Computed values

r²SCAN gives La1 Ni10 Y1 in #47 a shear modulus of 69.3 GPa, a Young's modulus (Y) of 181 GPa, a Poisson's coefficient ν of 0.31, a crystal density of 8.28 g/cc, a bulk modulus −V(∂P/∂V) of 154 GPa and an A^U of 0.16.
r²SCAN predicts that Cu1 P1 Se3 Tl1 in #14 has a splitting of the top two valence bands of 0.00 eV.
r²SCAN predicts that Pd3 S8 Ta2 in #55 has a nearest-neighbour bond length d(Pd–S) of 2.33 Å and a nearest-neighbour bond length d(Ta–S) of 2.43 Å.
r²SCAN predicts that Hf1 N8 Sc3 Zr4 in #166 has a resistivity × MFP, worst axis of 12.3 ×10⁻¹⁶ Ω m².
r²SCAN gives Au1 Pd4 Ti3 in #51 a 3d orbital population per Ti atom (occupied states) of 2.8, an occupied Ti 3d band centre relative to EF of -1.97 eV, a 4d orbital population per Pd atom (occupied states) of 9.3, an occupied Pd 4d band centre relative to EF of -3.63 eV, a 5d orbital population per Au atom (occupied states) of 9.6 and an occupied Au 5d band centre relative to EF of -5.20 eV.
r²SCAN gives Mg3 Pd2 Sn2 in #12 a formation energy per atom of -0.46 eV atom⁻¹.
r²SCAN+U predicts that Mn1 Na1 O6 W1 Y1 in #4 has a distance to the convex hull of 0.0 meV/atom and a crystal density of 6.24 g/cc.
r²SCAN predicts that Ag2 Ba5 F12 in #12 has a distance to the convex hull of 97 meV/atom, an E_coh of 4.84 eV atom⁻¹ and a crystal density of 4.96 g/cc.
r²SCAN+U gives Ca2MnO3 in I4/mmm an average electron effective mass of 0.42 mₑ.
r²SCAN shifted to the HSE06 gap + SOC predicts that Na1 Np1 O6 Ra2 in #225 has a n∞ of 1.98, an optical dielectric constant of 3.94, a refractive index at 589 nm of 2.04, a direct absorption edge (α = 1 μm⁻¹) of 3.01 eV, a calculated absorption onset energy minus bandgap of 0.28 eV and a direct absorption edge (α = 10 μm⁻¹) of 4.79 eV.
HSE gives Ag2 Br8 Cs1 Mn1 in #2 a largest sphere-integrated Mn moment magnitude of 4.53 Bohr magnetons.
r²SCAN predicts that P2 Ru1 V1 in #26 has a mean net atomic charge of V from Bader analysis of 1.18 e, a mean net atomic charge of Ru from Bader analysis of 0.11 e and a mean net atomic charge of P from Bader analysis of -0.64 e.
r²SCAN+U shifted to the HSE06 gap predicts that Rb3UF7 in Cm has a direct absorption edge (α = 1 μm⁻¹) of 6.62 eV, a calculated absorption onset energy minus bandgap of 3.02 eV, a direct absorption edge (α = 10 μm⁻¹) of 7.64 eV, a direct optical absorption coefficient α at λ = 589 nm of 0.00 per μm and a theoretical maximum power conversion efficiency of a 0.5 μm thick solar cell from direct absorption of 0.0 %.
r²SCAN predicts that Bi1 In6 Sn2 in #15 has a plasma frequency ωp of 4.05 eV, a root mean square (RMS) electron velocity on the Fermi surface of 6.31 ×10⁵ m/s, a resistivity–mean free path product (ρλ) of 20.7 ×10⁻¹⁶ Ω m², a minimum unscreened plasma frequency of 3.91 eV, a maximum plasma energy ħω_p of 4.22 eV and a product of resistivity and electron mean free path along the most favourable axis of 19.4 ×10⁻¹⁶ Ω m².
r²SCAN gives Mn2 S4 Sr1 in #43 a shear modulus of 20.7 GPa, a Young's modulus (Y) of 54.6 GPa, a Poisson's coefficient ν of 0.32, a crystal density of 3.51 g/cc, a bulk modulus −V(∂P/∂V) of 49.7 GPa and an A^U of 0.40.
r²SCAN predicts that Lu1 O4 Ru1 in #14 has a 2p orbital population per O atom (occupied states) of 4.8 and a centroid of the occupied O 2p PDOS (E_VBM = 0) of -3.14 eV.